compound	space group	functional	result
Cs₃CoFe₃O₈	P1, #1	DFT-HSE06	net moment 1.3 μB per atom
BaNi2HfO6	Pmm2	r2SCAN+U	net moment 0.0 μB per atom
Sn₂SiO₆	P2₁/c, #14	r2SCAN+rVV10	volume 11 Å³ per atom
Ta₃B	Pmmm, #47	DFT-r2SCAN	energy above competing phases 26 meV/atom; cohesive energy 7.96 eV/atom; states at Fermi level 0.66 per eV per atom